Calculations on a chromium-on-manganese substitution in Sc₂MnSe₄ (#141) (1/4 substitution) with DFT-PBE yield a cell length a of 7.878 angstrom, a c-axis lattice parameter of 11.13 angstrom, an average nearest-neighbor distance at the 4-coordinate dopant site of 2.520 angstrom and a volume change per atom of -0.266 %.